DFT results

1. InYAl (space group P-62m): PET-MAD-S 1.6 (machine-learned potential) (remark: without LO-TO splitting) highest-frequency Γ mode without LO–TO splitting 252 cm-1